Simulation summary

Task: estimate the r²SCAN result for MgSr2P2 (Cmc2_1).
Answer: net spin moment 0.00 μB/atom

Q: What does r2SCAN+D4 give for bismuth oxysulphide (Pnnm)?
A: The ΔHf is -1.10 eV per atom.

Q: What does r2SCAN+rVV10 give for AlO(OH) (Pmn21)?
A: The calculated density is 3.56 g/cc, the decomposition energy ΔEd (compound minus competing phases) is 22 meV atom⁻¹ and the crystal binding energy relative to isolated atoms is 5.47 eV per atom.
Experiment gives AlO(OH) (Pmn21) a density of 3.533 g/cm³ (δ).

Task: estimate the r²SCAN result for ReUK2O6 (Fm-3m).
Answer: volume per atom 13.9 Å3/atom

Q: What does r2SCAN+U give for Rb2MnF4 (I-42m)?
A: The maximum on-site magnetic moment is 4.04 Bohr magnetons, the magnetization is 0.31 T and the magnetic energy difference ΔE = E_other − EFM (lowest-energy other order) is 0.0 meV per magnetic atom.

Q: What does HSE06 give for Fe2MnS4 (Pc)?
A: The ΔHf is -0.75 eV per atom.

Task: estimate the PBE result for Mn2KF6 (Fm-3m).
Answer: calculated density 3.27 g/cc, decomposition energy ΔEd (compound minus competing phases) -8 meV atom⁻¹, crystal binding energy relative to isolated atoms 4.29 eV per atom and N(EF) 0.15 per eV per atom

Task: estimate the r²SCAN result for Pd3Li13 (P4/m).
Answer: volume per atom 15.7 Å3/atom

Q: What does r2SCAN+rVV10 give for IrRhBa2N2 (I4/mmm)?
A: The computed energy gap is 0.00 eV.

Task: estimate the r2SCAN+U result for Fe4LaSr3O12 (R-3c).
Answer: net spin moment 0.85 μB/atom

Q: What does r²SCAN give for Mg2ScO5B (Pm)?
A: The bulk modulus is 153 GPa.

Task: estimate the PBE result for Zn2Pr (P6/mmm).
Answer: volume per atom 22.4 Å3/atom

Q: What does r²SCAN give for Cu2LiSi (Fm-3m)?
A: The ΔHf is -0.21 eV per atom.

Q: What does r2SCAN+rVV10 give for Tl5CdCs3 (Cmcm)?
A: The net spin moment is 0.00 μB/atom.

Q: What does r²SCAN give for FeNiLiO3 (P3m1)?
A: The ΔHf is -1.59 eV per atom.

Q: What does r²SCAN give for AlFeTh (I4_1md)?
A: The maximum on-site magnetic moment is 2.59 Bohr magnetons, the magnetization is 0.00 T, the absolute value of the spin polarization at EF is 0.0 % and the magnetic energy difference ΔE = E_other − EFM (lowest-energy other order) is -89.1 meV per magnetic atom.

Q: What does r²SCAN give for HoLiSe2 (R-3m)?
A: The volume per atom is 22.9 Å3/atom.

Q: What does r²SCAN give for Nb2ZrMgN4 (Pmma)?
A: The volume per atom is 10.8 Å3/atom.

Task: estimate the r2SCAN+rVV10 result for MoReCl7 (C2/m).
Answer: computed energy gap 1.53 eV

Q: What does r²SCAN give for MoCo3 (R-3m)?
A: The calculated density is 9.87 g/cc, the decomposition energy ΔEd (compound minus competing phases) is 138 meV atom⁻¹, the crystal binding energy relative to isolated atoms is 4.81 eV per atom and the N(EF) is 0.68 per eV per atom.

Q: What does r2SCAN+U+rVV10 give for CrTl3Cl5 (I4/mcm)?
A: The maximum on-site magnetic moment is 3.33 Bohr magnetons, the magnetization is 0.00 T and the magnetic energy difference ΔE = E_other − EFM (lowest-energy other order) is -3 meV per magnetic atom.

Task: estimate the PBEsol result for SnNiCa (P4/nmm).
Answer: computed energy gap 0.00 eV

Task: estimate the PBE result for CoGeAsO6 (P4_2nm) (non-spin-polarized).
Answer: volume per atom 9.4 Å3/atom

Task: estimate the r2SCAN+rVV10 result for OsSbP (P2_1/c).
Answer: ΔHf -0.26 eV per atom